DFT results

crystal; system; method; remark; a_iso(²⁷Al) [MHz]; ²⁷Al anisotropic hyperfine constant b (A∥ = a + 2b) [MHz]
alpha-Al2O3; point defect Fe(Al), charge -1, spin 2, about C1 symmetry, nucleus: Al with 6 O at 1.86 to 1.99 Å, 3.44 Å from the atom with the most spin; r2SCAN on HSE06 geometries; the isotropic part lacks core polarization; 1.95; 0.57